Computed values

According to r2SCAN+rVV10, charge-compensated Ba-doped tetragonal HfO2 (P42/nmc) with Ba on 3.12% of cation sites and vacancies on 1.56% of O sites (on a (111) polar-phase template at +3% epitaxial strain, in its own energetically favored orientation, one Hf31BaO63 quasirandom configuration) (remark: the tetragonal cell is distorted, and is tetragonal only on average) has an average effective coordination number of Ba of 8.1, a mean bond length around Ba of 2.651 Å, an average effective coordination number of Hf of 6.4, a mean bond length around Hf of 2.127 Å, an average effective coordination number of O of 3.2 and a mean bond length around O of 2.131 Å.